Calculated properties

According to HSE, β-ClHfN has a calculated energy band gap of 3.20 eV. As measured, it has a band gap of 3.5 eV (β, indirect, approximate).

At the r²SCAN level, Lu2Te3 (space group R-3, rhombohedral) shows a calculated energy band gap of 1.27 eV.

According to HSE, P3RbSi3 (space group Cmc2_1, orthorhombic) has a calculated energy band gap of 1.70 eV.

According to r²SCAN, CaIrSi (space group P2_13, cubic) has a calculated energy band gap of 0.00 eV.